Computed values

compound, space group, functional, mean atomic volume [Å^3/atom]
tetragonal LiCuGa2S4, I-42m, r2SCAN+D3(BJ)-ATM, 18.8